Simulation summary

| Crystal | System | Theory | Remark | Result |
|---|---|---|---|---|
| Ru(0001) (clean surface) | C atom (bonded to 3 F and C) of intact adsorbed CF3COOH, adsorbate coverage of 0.99 per nm² | RPBE ΔSCF on r2SCAN+rVV10 geometries | its lab check passed, but had no case like this | Fermi-referenced C 1s XPS binding energy calibrated to a single measured peak 290.86 eV |
| bare TiN(100) | C atom (bonded to H and 2 N) of intact adsorbed imidazole, coverage 0.86 per nm² | RPBE ΔSCF on r2SCAN+rVV10 geometries | its lab check passed, but had no case like this; the hole is probably overscreened in this small cell | Fermi-referenced C 1s XPS binding energy calibrated to a single measured peak 286.59 eV |
| dried amorphous SiO2, with strained, exposed Si and 1.4 free OH per nm² | C atom (bonded to 3 H and C) of intact adsorbed MeCHO, coverage 0.69 per nm² | r2SCAN ΔSCF on r2SCAN+rVV10 geometries | its lab check passed, but had no case like this; one small patch, and a learned potential made the glass; the surface is metastable, as it has a lower form; at best metastable, as a reacted form is lower; less sure, as electrons probably drifted into a level that the hole pulls down | BE(C 1s) relative to E_vac of the surface prior to adsorption (single-line experimental calibration) 292.03 eV |
| H-covered Si(100)-p(2×1) with all dimers doubly occupied (one H per dimer Si) | C atom (in CH3; bonded to 3 H, and to Si of the surface) of reacted CH2 (turned into CH3 (with H from the slab, on Si)), adsorbate coverage of 0.85 per nm² | PBEsol ΔSCF on r2SCAN+rVV10 geometries | other products may be lower | BE(C 1s) relative to E_vac of the surface prior to adsorption (single-line experimental calibration) 288.78 eV |
| amorphous Si3N4 surface with 4.3 NH2 and 4.3 NH groups per nm² | C atom (bonded to H and 2 C; one of 4 alike) of intact adsorbed MgCp2, adsorbate coverage of 0.86 per nm² | HSE06 ΔSCF on r2SCAN+rVV10 geometries | its lab check passed, but had no case like this; one small patch, and a learned potential made the glass; the surface is metastable, as it has a lower form; partly dissociated, with a bond stretched by over 18% | BE(C 1s) relative to E_vac of the surface prior to adsorption (single-line experimental calibration) 287.25 eV |
| hydroxylated monoclinic HfO2(001), with 7.6 bridging OH per nm² | C atom (in C6H18N3Sn; bonded to 3 H and N; C-N 1.48 Å; one of 5 alike) of the adsorbed product of the step O-H* + Sn(NMe2)4 → O-Sn(NMe2)3* + HNMe2, coverage 0.95 per nm² | r2SCAN ΔSCF on r2SCAN+rVV10 geometries | its lab check passed, but had no case like this; the product may have lower forms | BE(C 1s) relative to E_vac of the surface prior to adsorption (single-line experimental calibration) 290.16 eV |
| clean (001) face of TiSi2 in the C54 structure | C atom (bonded to O and Co, and to Si and Ti of the surface) of intact adsorbed CoCp(CO)2, adsorbate coverage of 0.64 per nm² | PBEsol ΔSCF on r2SCAN+rVV10 geometries | its lab check passed, but had no case like this; the thin slab distorts; the surface is metastable, as it has a lower form; at best metastable, as a reacted form is lower; a bond of the surface opens | Fermi-referenced C 1s XPS binding energy calibrated to a single measured peak 285.31 eV |
| (0001)-oriented α-Al2O3 with its surface hydroxylated to 15.3 bridging OH per nm² | C atom (in a molecule with no bond to the surface; bonded to 2 H, O and C) of intact adsorbed EtOH, adsorbate coverage of 0.73 per nm² | r2SCAN ΔSCF on r2SCAN+rVV10 geometries | - | BE(C 1s) relative to E_vac of the surface prior to adsorption (single-line experimental calibration) 291.22 eV |
| bare Al(111) | C atom (in C8H10O2Ru; bonded to 3 H and C; one of 2 alike) of the adsorbed product of the step Ru(dmbd)(CO)3 → Ru(dmbd)(CO)2* + CO* (dmbd = 2,3-dimethylbutadiene), coverage 0.91 per nm² | r2SCAN ΔSCF on r2SCAN+rVV10 geometries | its lab check passed, but had no case like this; the product may have lower forms | Fermi-referenced C 1s XPS binding energy calibrated to a single measured peak 285.16 eV |
| bare Ir(111) | C atom (bonded to 3 H and Ga; C-Ga 2.00 Å) of intact adsorbed GaMe3, coverage 0.98 per nm² | RPBE ΔSCF on r2SCAN+rVV10 geometries | its lab check passed, but had no case like this; at best metastable, as a reacted form is lower | Fermi-referenced C 1s XPS binding energy calibrated to a single measured peak 283.22 eV |
| amorphous InGaZnO4 with 6.9 OH per nm² | C atom (bonded to 3 H and Al; C-Al 1.95 Å) of intact adsorbed AlMe2Cl, coverage 0.86 per nm² | PBEsol ΔSCF on r2SCAN+rVV10 geometries | its lab check passed, but had no case like this; one small patch, and a learned potential made the glass; the surface is metastable, as it has a lower form; a bond of the surface opens | BE(C 1s) relative to E_vac of the surface prior to adsorption (single-line experimental calibration) 288.22 eV |
| Si0.5Ge0.5(100)-(2×1), with one H on each dimer atom | C atom (in C4H9O; bonded to 2 H, O and C) of reacted butanal (turned into C4H9O (with H from the slab, on Si)), coverage 0.82 per nm² | HSE06 ΔSCF on r2SCAN+rVV10 geometries | one random arrangement of the alloy; other products may be lower | BE(C 1s) relative to E_vac of the surface prior to adsorption (single-line experimental calibration) 290.76 eV |
| gaseous 2,2,6,6-tetramethyl-3,5-heptanedione (enol) (Hthd) | C atom (bonded to O and 2 C; C-O 1.25 Å, C-C 1.43 to 1.53 Å), in the isolated-molecule limit | PBEsol ΔSCF on r2SCAN+rVV10 geometries | - | C 1s XPS binding energy on the vacuum scale with single-line experimental calibration 292.30 eV; C 1s binding energy shift relative to C bonded to 4 H in gas-phase CH4 1.46 eV |
| bare (0001)-oriented slab of hexagonal La2O3 | C atom (in C6H18HfN3; bonded to 3 H and N; one of 6 alike) of the adsorbed product of the step Hf(NMe2)4 → Hf(NMe2)3* + NMe2*, adsorbate coverage of 0.83 per nm² | r2SCAN ΔSCF on r2SCAN+rVV10 geometries | its lab check passed, but had no case like this; the product may have lower forms; a little less sure, as it converged slowly | BE(C 1s) relative to E_vac of the surface prior to adsorption (single-line experimental calibration) 289.62 eV |
| Mo(110) (clean surface) | C atom (bonded to 3 H and N; one of 2 alike) of intact adsorbed SiMe3(NMe2), adsorbate coverage of 0.89 per nm² | PBEsol ΔSCF on r2SCAN+rVV10 geometries | its lab check passed, but had no case like this; at best metastable, as a reacted form is lower | Fermi-referenced C 1s XPS binding energy calibrated to a single measured peak 285.75 eV |
| hydroxylated (-111) face of monoclinic-phase ZrO2 bearing 4.5 bridging OH groups per square nanometer | C atom (bonded to H, O and 2 C) of intact adsorbed iPrOH, adsorbate coverage of 0.75 per nm² | PBEsol ΔSCF on r2SCAN+rVV10 geometries | its lab check passed, but had no case like this; a bond of the surface opens | BE(C 1s) relative to E_vac of the surface prior to adsorption (single-line experimental calibration) 291.35 eV |
| Rh(111) (clean surface) | C atom (bonded to H and 2 C, and to Rh of the surface) of intact adsorbed hexafluoroacetylacetone (enol), adsorbate coverage of 1.01 per nm² | r2SCAN ΔSCF on r2SCAN+rVV10 geometries | its lab check passed, but had no case like this | Fermi-referenced C 1s XPS binding energy calibrated to a single measured peak 284.35 eV |
| CoSi2(111) (bare, Si-Co-Si termination) | C atom (bonded to 3 H and C) of intact adsorbed BuSH, adsorbate coverage of 0.91 per nm² | PBEsol ΔSCF on r2SCAN+rVV10 geometries | its lab check passed, but had no case like this; the hole is probably overscreened in this small cell | Fermi-referenced C 1s XPS binding energy calibrated to a single measured peak 284.85 eV |
| bare NiAl(110) | C atom (bonded to 3 H and C; one of 4 alike) of intact adsorbed Si(OEt)4, coverage 1.08 per nm² | RPBE ΔSCF on r2SCAN+rVV10 geometries | its lab check passed, but had no case like this; partly dissociated, with a bond stretched by over 18%; the hole is probably overscreened in this small cell | Fermi-referenced C 1s XPS binding energy calibrated to a single measured peak 285.08 eV |
| bare NiSi(010), in the setting Pnma, whose b is the shortest axis | C atom (bonded to 2 F, and to 2 Si of the surface) of intact adsorbed CF2, coverage 0.89 per nm² | PBEsol ΔSCF on r2SCAN+rVV10 geometries | its lab check passed, but had no case like this; the thin slab distorts; the surface is metastable, as it has a lower form; at best metastable, as a reacted form is lower; a bond of the surface opens | Fermi-referenced C 1s XPS binding energy calibrated to a single measured peak 287.05 eV |